Computed values

Ba4Y3LuO10 (Cm) by DFT-PBEsol → transverse speed of sound in a polycrystal 2.684 km/s, elastic Debye temperature 340.8 K
CaTi2O5 (#5) by DFT-HSE06 → calculated band gap 3.73 eV
GaBrI2 (#12), at 4.5 GPa by r²SCAN+D3(BJ) → volume 31.7 Å³/atom
Zr3B4 (#71), on the lattice of Nb3B4 by DFT-PBEsol → lowest optical phonon at the zone centre (negative if imaginary) 202.7 cm⁻¹
β-FeB by DFT-PBEsol → lowest optical phonon at the zone centre (negative if imaginary) 179.3 cm⁻¹
Nb10SnPb (C2/m), -1.5% uniaxial strain along [100] by DFT-r2SCAN → volume 18.6 Å³/atom
Sc6WO12 (#148) by r²SCAN+D3(BJ) → energy of formation -3.61 eV/atom; vs measured: formation enthalpy = -6577.2 kJ/mol, or -3.5878 eV/atom
Nb2IrRh (#123) by DFT-PBEsol → elastic Debye temperature 373.9 K